Simulation summary

- HfTi2Mn8Zn [Cm, no. 8]: DFT-r2SCAN volume per atom 14.8 A^3/atom
- Be2VO4 [Cmce, no. 64]: r2SCAN+U volume per atom 8.1 A^3/atom